Q: What does DFT (PBE) give for rhombohedral BeZn (space group R-3m) (remark: doubtful: it includes the strain energy of another functional's geometry)?
A: The mixing energy relative to Be and Zn in the P63/mmc structure is 121.9 meV per atom.